Calculated properties

* LiCoRhF<sub>6</sub> (P4<sub>2</sub>nm): r2SCAN+U hull distance 0.0 meV atom⁻¹, mass per unit volume 4.66 g/cm³
* KBaFeO<sub>3</sub> (Cmce): r2SCAN+U mean Bader charge on potassium atoms 0.83 e, mean Bader charge on barium atoms 1.55 e, mean Bader charge on iron atoms 1.70 e, mean Bader charge on oxygen atoms -1.36 e
* Sr6CaY2Cu6Ga3O21 (Cc): r2SCAN 4d orbital population per Y atom (occupied states) 1.2, Y 4d-band center vs. E<sub>F</sub> (occupied states) -3.67 eV, 3d orbital population per Cu atom (occupied states) 9.2, Cu 3d-band center vs. E<sub>F</sub> (occupied states) -2.65 eV, 4s orbital population per Ga atom (occupied states) 0.5, Ga 4s-band center vs. E<sub>F</sub> (occupied states) -5.74 eV
* TiFeRuRh (F-43m): r2SCAN plasma energy ħω_p 3.55 eV, RMS Fermi velocity 5.40 ×10⁵ m/s, interconnect figure of merit ρλ 21.9 ×10⁻¹⁶ Ω m², spin polarization of the current -4 %